amorphous In-Ga-Zn oxide (In:Ga:Zn = 2:3:1), O atom (bonded to 2 In and 2 Ga; to 1 In and 2 Ga without the defect; 3.05 Å from the defect) at an O vacancy with one H 3.0 Å away (charge -1; as H on metal; the missing O was bonded to 2 Ga and 1 Zn; the metals nearest to the vacant site are Zn at 1.8 Å, In at 2.0 Å, In at 2.5 Å, Ga at 3.3 Å and Ga at 3.5 Å) | DFT (r2SCAN) (remark: not checked against measurements; a learned potential made the glass; metals trap two of the electrons, and in HSE06 such forms are almost never as stable as charge +1; includes a lasting rearrangement of the glass; without the cell's charged background, about 0.2 eV higher per unit of positive charge; with the core hole its sign may differ) | initial-state O 1s binding-energy shift (relative to its element's mean in the defect-free film) 0.35 eV | initial-state O 1s binding-energy shift (relative to the same atom without the defect) 0.28 eV
a-In-Ga-O (cation ratio In:Ga = 1:2), O atom (bonded to 3 Ga at 1.82 to 1.99 Å), pristine, quenched model 4 | HSE06 on r2SCAN geometries (remark: such values missed their lab check; a learned potential made the glass) | quadrupole coupling C_Q of ¹⁷O 5.60 MHz
tetragonal ZrSiO4 (zirconium silicate) [I41/amd, tetragonal], (La_Zr + La_Zr) complex, charge +2, spin 2, about C2 symmetry, nucleus: La with 8 O at 2.30 to 2.73 Å, part of the defect, 4.85 Å from the atom with the most spin, mean of 2 alike | hybrid DFT (HSE06) (remark: the defect's images may have set the spin's place; the isotropic part lacks core polarization) | principal ¹³⁹La hyperfine value (smallest in size) -2.05 MHz | principal ¹³⁹La hyperfine value (middle in size) 4.73 MHz | principal ¹³⁹La hyperfine value (largest in size) 6.97 MHz
alpha-quartz silica, (Ge_Si + Na_i) complex, spin state with total moment 1 μB for defect charge 0 and 0 μB for defect charge -1, metastable form of the defect at charge -1 | r2SCAN + one-dimensional multiphonon theory with HSE06 coupling (remark: one charge is never the lowest (negative U); other routes probably dominate; such values missed their lab check badly, and real capture can be far faster) | direct multiphonon capture cross-section at 300 K (hole capture at charge -1) 8.7e-24 cm²
CH3C(CH2)(CH3)N* dissociation to CH3C(CH2)CH3* + N* over Si-precovered, Si-terminated Mo3Si(110) (14.8 adatoms/nm²), supercell area of 1.35 nm² | harmonic transition-state theory on r2SCAN+rVV10//rev-vdW-DF2 (remark: the same calculation in rev-vdW-DF2 missed its lab check on clean surfaces' barriers; the surface itself rearranges; an adsorbed state may be short-lived; the layer has a lower arrangement that the search missed; the layer rearranges into a lower form than its reference; the barrier may be too low, as DFT didn't follow the whole path) | log10 of the forward rate constant in s⁻¹ (200 °C) 6.7 | log10 of the forward rate constant in s⁻¹ (300 °C) 8.1 | log10 of the forward rate constant in s⁻¹ (400 °C) 9.1
InAlP2 [P-4m2], vanadium (V, which isn't a vacancy) on In's site | hybrid DFT (HSE06) (remark: less sure for a partly filled d or f shell; this method missed its lab check) | transition level above valence band (0/-1) 1.62 eV | transition level below conduction band (0/-1) 0.64 eV
clean m-HfO2(-111), surface Hf atom (bonded to 6 O, and to I of the adsorbate; 1.4 Å below the adsorbate-free surface's top heavy atom; one of 4 alike) beside intact adsorbed HfI4, 0.76 nm⁻² coverage | PBEsol ΔSCF on r2SCAN+rVV10 geometries (remark: its lab check passed, but had no case like this; its calibration, in a metal, may not carry over; less sure for a transition metal in a compound) | core-level Hf 4f7/2 binding energy (from the vacuum level of the adsorbate-free surface, calibrated to one measured line) 21.07 eV
antimonselite (antimony selenide), Zn_i center | r2SCAN+rVV10 | distance from the Zn atom to its nearest neighbour, Se (charge +2) 2.42 Å | distance from the Zn atom to its nearest neighbour, Se (charge 0) 2.45 Å
decomposition of Si3H8* to SiH3SiH2SiH2* + H* over silicon-terminated tetragonal MoSi2(112) with preadsorbed chlorine (8.1 atoms/nm²), supercell area of 1.24 nm² | r2SCAN+rVV10//rev-vdW-DF2 (remark: the same calculation in rev-vdW-DF2 missed its lab check on clean surfaces' barriers; the layer has a lower arrangement that the search missed; the surface itself rearranges; the layer rearranges into a higher form than its reference, and a lower one may exist; may include a further rebuilding of the surface; it binds differently on the clean surface) | energy of the transition state less that on the clean surface, both relative to the gas 1.30 eV
Ir(111) (clean surface), ordered monolayer of the thiol C11H22S (R-SH → RS* + ½ H2, R = undec-10-enyl), coverage 3.93 molecules nm⁻², 1 per surface cell | rev-vdW-DF2 (remark: not checked against measurements; a thicker slab probably binds a little more strongly) | reaction energy per molecule (from the uncoated surface and the gas, negative if favourable) -2.61 eV | reaction energy per area (from the uncoated surface and the gas, negative if favourable) -10.2 eV/nm²
interstitial H in amorphous Ga-Sn-Zn oxide (Ga:Sn:Zn = 1:2:4), mean over 4 sites with 1 Sn + 1 Zn around the site, Fermi level at the conduction band minimum, against ½H2 | hybrid DFT (HSE06) (remark: a learned potential made the glass; not checked against measurements) | formation energy (charge -1, counting only the hydride at -1) 0.83 eV
3C-SiC [F-43m], Ni on Si's site, 3C polytype, charge 0, spin 1, about Cs symmetry, nucleus: C with 3 Si at 1.88 to 1.90 Å and 1 Ni at 1.96 Å, 1.96 Å from the atom with the most spin | r2SCAN on HSE06 geometries | net spin on the atom (in its Voronoi cell) -0.027 electrons
Mn/Au(111) (single adatom, B step, triangular microfacet) | transition-state theory on PBEsol with r2SCAN+rVV10's prefactor (remark: the same calculation in r2SCAN+rVV10 missed its lab check on barriers; the adatom is metastable, as it's lower once it enters or rearranges the surface) | rate per path of hopping on the terrace (25 °C) 9.4e+10 s⁻¹
gaseous Ni(OH)(iPr-amd)⁻, doublet, anion of: (N,N'-diisopropylacetamidinato)(hydroxo)nickel | ωB97X-D3(BJ) | zero-point energy 6.946 eV
sapphire (alumina), (C_O + F_O) complex, charge state -3 | DFT (r2SCAN) (remark: such values missed their lab check, which had only other elements) | initial-state Al 2p binding-energy shift from the perfect crystal (one atom 0.7 Å from the defect's centre) -2.07 eV | initial-state Al 2p binding-energy shift from the perfect crystal (one atom 2.0 Å from the defect's centre) -1.87 eV | initial-state Al 2p binding-energy shift from the perfect crystal (one atom 2.5 Å from the defect's centre) -1.84 eV | initial-state Al 2p binding-energy shift from the perfect crystal (one atom 2.6 Å from the defect's centre) -1.32 eV | initial-state Al 2p binding-energy shift from the perfect crystal (one atom 2.8 Å from the defect's centre) -1.98 eV | initial-state Al 2p binding-energy shift from the perfect crystal (one atom 3.1 Å from the defect's centre) -1.80 eV
monoclinic gallium oxide, (Fe_Ga + Mg_Ga) complex, charge +1, spin 3/2, on the Ga site with 6 O at a mean 2.00 Å and the Ga site with 6 O at a mean 2.00 Å, about C1 symmetry, nucleus: Mg with 6 O at 1.97 to 2.20 Å, part of the defect, 3.08 Å from the atom with the most spin | DD-PBE0 on HSE06 geometries (remark: the ground state is unsure; the isotropic part lacks core polarization) | isotropic ²⁵Mg hyperfine coupling a -0.65 MHz | axial ²⁵Mg hyperfine coupling b (A∥ = a + 2b) -0.24 MHz
W at the Ir/α-Al2O3 coincidence phase boundary, (111) plane of Ir against the Al-terminated (0001) plane of α-Al2O3, substituting at the most open Ir lattice site, areal density one solute per 0.77 nm², 3:1 cell matching, rotation angle 30°, Al2O3 in-plane strains of -1.1% and -1.1% | DFT (r2SCAN) (remark: not checked against measurements; an idealized interface, with no sites tried inside the Al2O3; the cell's two interfaces act on each other across the thin layer) | segregation energy from a substitutional site in bulk Ir (negative if bound) 0.50 eV
reaction [Ti(H2O)6]³⁺ + NO3⁻ ⇌ [Ti(NO3)(H2O)5]²⁺ + H2O in aqueous solution, ligand, in any protonation state: nitrate | ωB97M-V/C-PCM//B3LYP-D4 with no outer waters (remark: the same calculation in ωB97M-V/SMD missed its lab check) | log10 of the binding constant at 25 °C 11.4
gas-phase ion-pair formation e⁻ + Mo(CO)5(py) → Mo(CO)5⁻ + pyridine⁺ + e⁻, py: pyridine | PBE0-D3(BJ)//ωB97X-D3(BJ) (remark: not checked against measurements) | thermochemical threshold energy at 0 K 8.35 eV
cubic NiAl (nickel monoaluminide) [Pm-3m, cubic], Mn substituting for Al at the (112) antiphase boundary, one half-crystal displaced by 1/2[11-1] relative to the other | DFT (r2SCAN) (remark: not checked against measurements; this method probably overstates the magnetism) | segregation energy (on the site nearest the fault plane, negative if bound) -0.239 eV
reaction MoO(acac)2(OH)* → MoO2(acac)2* + H* on Mo(321), acac: acetylacetonate | harmonic transition-state theory on rev-vdW-DF2 (remark: this method missed its lab check on barriers; a lower minimum than the products' lies just after the saddle) | log10 of the backward rate constant in s⁻¹ (300 °C, per site at unit coverages) 3.8
gaseous Ni(Me-amd)2, name: bis(N,N'-dimethylacetamidinato)nickel | ωB97M-V without VV10//ωB97X-D3(BJ) | dipole moment 0.00 D
a-Al3O3N, reaction Al-N + H2 → Al-H + H-N of one molecule with one Al-N bond, via the lowest-energy TS located among the bonds studied | PBE0-D3(BJ) on r2SCAN+rVV10 geometries (remark: barely checked against measurements; a learned potential made the glass; probably about 0.2 eV too low, to judge by coupled cluster on molecules; the search is unsure in glasses with a metal) | activation barrier (from the molecule's lowest state beside the bond) 0.58 eV
an SnS-type monolayer of SiS, in a form that is relaxed from a start with the two planes slid opposite ways, and the metals close together between the chalcogens, on the polar form's lattice | r2SCAN+rVV10 (remark: not checked against measurements; the gap closes away from the polar form, so it's sensitive to the k-mesh; the gap closes, so it's sensitive to the k-mesh) | energy relative to the polar form -427.31 meV per 4-atom cell